Compound; Symmetry; System; Method; Remark; Result
HfTe2; P63mc; +2% biaxial strain in the (0001) plane, other dimensions held; optB88-vdW; -; "density of states N(E) averaged over approximately EF ± 0.2 eV 0.170 states/eV per atom; energy difference ΔE with respect to the unstrained lattice 7.603 meV atom⁻¹; mean in-plane stress (negative in compression) 1.841 GPa"
orthorhombic CoPtCu; No. 44; -; DFT-LDA; -; "density of states N(E) averaged over approximately EF ± 0.2 eV 1.057 states/eV per atom; average electron speed at the Fermi level 2.840 10⁵ m/s; spin polarisation of the electronic states near the Fermi level -68.46 %; maximum site-projected spin moment 1.727 μB"
tetragonal In3GaBi4; No. 121; -; SCAN; -; density of states N(E) averaged over approximately EF ± 0.2 eV 0.103 states/eV per atom
cubic MgLaYAl; No. 216; -; LDA (VWN); -; "density of states N(E) averaged over approximately EF ± 0.2 eV 0.734 states/eV per atom; average electron speed at the Fermi level 2.724 10⁵ m/s"
hexagonal PdB3; No. 187; -; MS-B86bl; -; "density of states N(E) averaged over approximately EF ± 0.2 eV 0.299 states/eV per atom; average electron speed at the Fermi level 5.666 10⁵ m/s"
orthorhombic Hf2ZrN; No. 65; +1.2% [010] uniaxial strain; optB88-vdW; -; "density of states N(E) averaged over approximately EF ± 0.2 eV 0.473 states/eV per atom; average electron speed at the Fermi level 3.741 10⁵ m/s"
BaAuInGe2; I4mm; -; DFT (PBEsol); -; "density of states N(E) averaged over approximately EF ± 0.2 eV 0.365 states/eV per atom; Hill shear modulus 28.29 GPa; VRH Young's modulus 74.24 GPa; second-order elastic constant C11 98.77 GPa; second-order elastic constant C12 51.14 GPa; second-order elastic constant C13 49.66 GPa"
cubic Sc3MgO; No. 221; with the lattice vectors of Sc3ZnO; vdW-DF-C09; -; density of states N(E) averaged over approximately EF ± 0.2 eV 0.524 states/eV per atom
HfTi2Te6; P-31m; -; vdW-DF3-opt1; -; density of states N(E) averaged over approximately EF ± 0.2 eV 0.464 states/eV per atom
rhombohedral Ta2CoAl3; No. 166; uniaxially strained by +1% along [11-20], zero transverse strain; hybrid DFT (HSE06); -; "density of states N(E) averaged over approximately EF ± 0.2 eV 0.552 states/eV per atom; energy difference ΔE with respect to the unstrained lattice 1.362 meV atom⁻¹; uniaxial stress σ (positive in tension) 2.972 GPa"
tetragonal LaCuGa6; No. 123; -; DFT (r2SCAN); -; density of states N(E) averaged over approximately EF ± 0.2 eV 0.209 states/eV per atom
PtNiAl2; Fm-3m; -; DFT (r2SCAN); -; "density of states N(E) averaged over approximately EF ± 0.2 eV 0.372 states/eV per atom; average electron speed at the Fermi level 8.249 10⁵ m/s; Hill shear modulus 52.62 GPa; VRH Young's modulus 144.8 GPa; second-order elastic constant C11 216.2 GPa; second-order elastic constant C12 182.4 GPa"
orthorhombic CaLaPtCu; No. 38; -; DFT (PBEsol); -; "density of states N(E) averaged over approximately EF ± 0.2 eV 0.695 states/eV per atom; average electron speed at the Fermi level 3.779 10⁵ m/s; Hill shear modulus 24.59 GPa; VRH Young's modulus 65.31 GPa; Poisson's ratio (Hill) 0.328; longitudinal wave speed cL in a polycrystal 3.519 km s⁻¹"
tetragonal ScAlSn; No. 139; -; r2SCAN+rVV10; -; density of states N(E) averaged over approximately EF ± 0.2 eV 0.419 states/eV per atom
WTi2Al; P42/mmc; -; DFT (PBEsol); -; density of states N(E) averaged over approximately EF ± 0.2 eV 1.444 states/eV per atom
Nb2Ru2CN; Pm; on the lattice of Mo2Ru2CN; HISS; -; density of states N(E) averaged over approximately EF ± 0.2 eV 0.420 states/eV per atom
antiperovskite Co3InN; -; -; DFT (PBEsol); -; "density of states N(E) averaged over approximately EF ± 0.2 eV 0.655 states/eV per atom; spin polarisation of the electronic states near the Fermi level -30.47 %; maximum site-projected spin moment 0.800 μB"
tetragonal Hf2Ti2O; No. 123; uniaxially strained by +2% along [110], zero transverse strain; DFT (PBEsol); -; "density of states N(E) averaged over approximately EF ± 0.2 eV 0.849 states/eV per atom; energy difference ΔE with respect to the unstrained lattice 4.981 meV atom⁻¹; uniaxial stress σ (positive in tension) 5.142 GPa"
hexagonal ScZrSnN; No. 186; with the lattice vectors of ScTiSnN; DFT (PBEsol); -; density of states N(E) averaged over approximately EF ± 0.2 eV 0.362 states/eV per atom
rhombohedral Hf2WAl3; No. 166; uniaxially strained by +3% along [0001], zero transverse strain; AM05; -; "density of states N(E) averaged over approximately EF ± 0.2 eV 0.661 states/eV per atom; energy difference ΔE with respect to the unstrained lattice 12.83 meV atom⁻¹; uniaxial stress σ (positive in tension) 7.875 GPa"
hexagonal FeB; No. 187; under biaxial strain of +0.75% in the (11-20) plane; DFT-LDA; -; "density of states N(E) averaged over approximately EF ± 0.2 eV 0.428 states/eV per atom; average electron speed at the Fermi level 3.713 10⁵ m/s; energy difference ΔE with respect to the unstrained lattice 1.783 meV atom⁻¹; mean in-plane stress (negative in compression) 4.945 GPa"
monoclinic TaSb4; No. 15; -; DFT-LDA; -; density of states N(E) averaged over approximately EF ± 0.2 eV 0.466 states/eV per atom
cubic FeAu7; No. 225; -; DFT-LDA; not the ground state; "density of states N(E) averaged over approximately EF ± 0.2 eV 1.125 states/eV per atom; spin polarisation of the electronic states near the Fermi level -71.39 %; maximum site-projected spin moment 2.881 μB"
Mg2Hf2Ti; I4/mmm; -; WC; -; density of states N(E) averaged over approximately EF ± 0.2 eV 0.699 states/eV per atom
CoPtAl5; Cm; on the lattice of CoNiAl5; SCAN; -; density of states N(E) averaged over approximately EF ± 0.2 eV 0.323 states/eV per atom
cubic HfCuRhIn; No. 216; -; HISS; -; "density of states N(E) averaged over approximately EF ± 0.2 eV 0.468 states/eV per atom; average electron speed at the Fermi level 5.415 10⁵ m/s"
tetragonal Y2NBi; No. 129; under biaxial strain of -1% in the (110) plane; AM05; -; "density of states N(E) averaged over approximately EF ± 0.2 eV 0.122 states/eV per atom; energy difference ΔE with respect to the unstrained lattice 2.776 meV atom⁻¹; mean in-plane stress (negative in compression) -1.960 GPa"
tetragonal VSn; No. 139; -; DFT (PBEsol); -; "density of states N(E) averaged over approximately EF ± 0.2 eV 0.741 states/eV per atom; average electron speed at the Fermi level 3.095 10⁵ m/s; free-carrier plasma energy averaged over all directions 3.511 eV; Drude plasma frequency for light polarized in the basal plane 4.160 eV; intraband plasma energy for polarisation parallel to the c axis 1.538 eV; direction-averaged ρλ 14.41 10⁻¹⁶ Ω m²"
hexagonal BaHgSn; No. 187; -; DFT (PBEsol); -; "density of states N(E) averaged over approximately EF ± 0.2 eV 0.458 states/eV per atom; average electron speed at the Fermi level 2.926 10⁵ m/s; Hill shear modulus 20.99 GPa; VRH Young's modulus 52.99 GPa; second-order elastic constant C11 84.09 GPa; second-order elastic constant C12 34.19 GPa"
rhombohedral Zn3InSnSe2; No. 166; with the lattice vectors of Ni3InSnSe2; hybrid DFT (HSE06); -; density of states N(E) averaged over approximately EF ± 0.2 eV 0.120 states/eV per atom
orthorhombic In4NAs3; No. 25; -; HSE03+SOC; -; density of states N(E) averaged over approximately EF ± 0.2 eV 0.023 states/eV per atom
cubic V3Mo5; No. 229; -; DFT (r2SCAN); -; density of states N(E) averaged over approximately EF ± 0.2 eV 0.520 states/eV per atom